compound, case, theory, result
gaseous InCl2(OSiMe3), -, PBE0-D3(BJ), "d_min(In-Cl), central atom to ligand 2.294 angstrom; longest center-to-ligand In-Cl distance 2.309 angstrom; d(In-O), centre to ligand 1.945 angstrom; central In atomic charge from intrinsic atomic orbitals 1.15 e; Q_Bader of the central In 1.72 e"
gaseous InCl2(SMe)⁺, "doublet, cation of: dichloro(methanethiolato)indium", ωB97X-D3(BJ), shortest center-to-ligand In-Cl distance 2.238 angstrom; max. central atom-ligand distance d(In-Cl) 2.249 angstrom; distance between the indium and sulfur atoms 2.554 angstrom; θ(Cl–In–Cl) 144 °; smallest angle subtended at indium by its chlorine and sulfur neighbours 106 °; largest Cl–In–S bond angle 109 °
gaseous InCl2(OMe), name: dichloro(methoxo)indium, ωB97X-D3(BJ), shortest center-to-ligand In-Cl distance 2.283 angstrom; max. central atom-ligand distance d(In-Cl) 2.298 angstrom; distance between the indium and oxygen atoms 1.951 angstrom; θ(Cl–In–Cl) 121 °; smallest angle subtended at indium by its chlorine and oxygen neighbours 118 °; largest Cl–In–O bond angle 121 °